First-principles data

r²SCAN gives the (001) surface of Ca2V2O7 (space group P-1) (ending in O over O and O) a filled surface states above valence top of 0.81 eV and a tensile surface stress averaged over directions of 0.9 N/m.
r²SCAN predicts that a (001)-oriented surface of YBiO₄ (yttrium bismuth oxide) (space group P2/c) (top layer O, then O and YBi) has a filled surface states above valence top of 0.90 eV and a tensile surface stress averaged over directions of -0.9 N/m.
r2SCAN+rVV10 gives a (010)-oriented surface of Ca1 H6 O16 S4 (space group P1̄) (top layer 2 H (out of H₂O₂), then 2 O (out of H₂O₂) and O) a filled surface states above valence top of 0.36 eV and a tensile surface stress averaged over directions of 0.5 N/m.
r²SCAN gives a (111)-oriented surface of spinel Mg₂SiO₄ (top layer a half-occupied layer of Mg, then 4 O) a filled surface states above valence top of 0.24 eV, an empty surface states below conduction bottom of 2.72 eV and a tensile surface stress averaged over directions of -4.6 N/m.
r²SCAN gives the (010) surface of Y2O2(O2) (space group C2/m) (ending in YO2 over YO2) a filled surface states above valence top of 0.56 eV, an empty surface states below conduction bottom of 0.53 eV and a tensile surface stress averaged over directions of 1.1 N/m.
r²SCAN gives the (102) surface of SrGa2Si2O8 (space group P21/c) (ending in GaO2 over Ga) a filled surface states above valence top of 0.84 eV and a tensile surface stress averaged over directions of 0.2 N/m.
r²SCAN gives a (001)-oriented surface of O1 S2 Y2 (space group P2₁/c) (top layer S, then S and O) a filled surface states above valence top of 0.11 eV and a tensile surface stress averaged over directions of 0.5 N/m.
r²SCAN predicts that a (101)-oriented surface of Ba2 Ge2 Mg1 O7 (space group P4̄2₁m) (top layer O (out of GeO), then Ba, 2 O, Ge (out of GeO) and MgO) has a filled surface states above valence top of 0.65 eV and a tensile surface stress averaged over directions of 0.0 N/m.
r2SCAN+U predicts that a (101̄0)-oriented surface of 2H-CuFeO₂ (space group P6₃/mmc) (top layer CuO₂, then 2 Fe) has a filled surface states above valence top of 0.13 eV and a tensile surface stress averaged over directions of 1.2 N/m.
r²SCAN gives a (101̄)-oriented surface of LaNb₃O₉ (lanthanum niobium oxide) (space group P2₁/m) (top layer 2 O, then La and O) a filled surface states above valence top of 0.27 eV and a tensile surface stress averaged over directions of -0.1 N/m.
r²SCAN gives a (110)-oriented surface of zircon ThGeO₄ (top layer 2 O, then ThGe) a filled surface states above valence top of 0.43 eV and a tensile surface stress averaged over directions of 1.8 N/m.
r²SCAN gives a (101)-oriented surface of Gd₃RuO₇ (gadolinium ruthenium oxide) (space group Cmcm) (top layer a half-occupied layer of O, then O and O) a filled surface states above valence top of 0.69 eV and a tensile surface stress averaged over directions of 0.9 N/m.